First-principles data

crystal	system	functional	remark	equilibrium distance from the moved O to the nearest C [Å]
short-circuited TaC(111)/Pca2_1-Hf0.5Zr0.5O2(001)/TaC(111) heterostructure with each electrode terminated by its Ta plane	8 cation planes thick, ordered alloy, rock-salt TaC strained to fit the film, abrupt single-domain model, polarization counted from cubic fluorite, polarized from bottom to top, with one O moved from the film's outermost layer into the electrode at the bottom interface, one per 79 Å², neutral cell	r2SCAN+rVV10	not checked against measurements	1.40